When magnesium aluminum oxide spinel in Fd3̄m, cubic ((001)-plane biaxial strain: -1%) is calculated with rigid-ion Morse (force field), the strain energy is 1.222 meV per atom and the average in-plane stress (tensile positive) is -2.130 GPa.
We ran PET-OMat-S (machine-learned potential) on ZnO in F-43m (-3% biaxial strain in the (110) plane) and found that its strain energy is 14.06 meV per atom and its average in-plane stress (tensile positive) is -5.937 GPa.
When In₃GaN₃As in P3m1, trigonal (under biaxial strain of +2% in the (112̄0) plane, other dimensions fixed) is calculated with SevenNet-0 (machine-learned potential) (remark: doubtful: it relaxed to a cell whose proportions differ from the given one's by over 8%), the strain energy is 7.199 meV per atom and the average in-plane stress (tensile positive) is 3.166 GPa.
We ran PET-OMat-S (machine-learned potential) on rutile GeO2 in P42/mnm (+1% biaxial strain in the (001) plane) and found that its strain energy is 1.776 meV per atom and its average in-plane stress (tensile positive) is 2.814 GPa.
We ran DFT (PBEsol) on ordered PbS₀.₅Se₀.₅ in P4/nmm, tetragonal (-0.8% strain applied along the [001] axis) (remark: doubtful) and found that its strain energy is 0.847 meV per atom.
When a free-standing 2D crystal of ScSbSeSTe (ε_biax = -1% in plane) is calculated with PET-OMAD-S (machine-learned potential), the strain energy is 1.542 meV per atom and the mean in-plane stress (σxx + σyy)/2 (negative in compression) is -0.927 N/m.
We ran optB86b-vdW on WMoS2Se2 in P-6m2 (+2.4% biaxial strain in the (0001) plane) and found that its strain energy is 16.29 meV per atom and its average in-plane stress (tensile positive) is 5.536 GPa.
When ordered Sn₀.₁₂₅Si₀.₃₇₅Ge₀.₅ in Pmm2, orthorhombic ((001)-plane biaxial strain: -1%) is calculated with DFT (PBE), the strain energy is 1.953 meV per atom and the average in-plane stress (tensile positive) is -1.286 GPa.
When ordered Cd₀.₅Zn₀.₅S in P4̄m2, tetragonal ((001)-plane biaxial strain: +0.75%) is calculated with DFT (PBEsol), the strain energy is 0.438 meV per atom and the average in-plane stress (tensile positive) is 0.523 GPa.
We ran DFT (PBE) on a sheet of Hf2PtS5Se (+2% uniaxial strain in its plane, at right angles to a shortest lattice vector) and found that its strain energy is 2.212 meV per atom and its in-plane uniaxial stress (+ tensile, − compressive) is 1.012 N/m.
When ordered In₀.₇₅Ga₀.₂₅Te₀.₅Se₀.₅ in Cm, monoclinic (-1.5% strain applied along the [100] axis) is calculated with PET-MAD-S 1.6+D3(BJ) (machine-learned potential), the strain energy is 0.578 meV per atom and the longitudinal stress in uniaxial tension (+) or compression (−) is -0.430 GPa.
We ran PET-OMat-S (machine-learned potential) on L10 NiFe ((001)-plane biaxial strain: -1.5%) and found that its strain energy is 3.653 meV per atom and its average in-plane stress (tensile positive) is -3.653 GPa.